Computed values

- Ni6GaAl5 in Cmmm: PBEsol elastic Debye temperature 503.5 K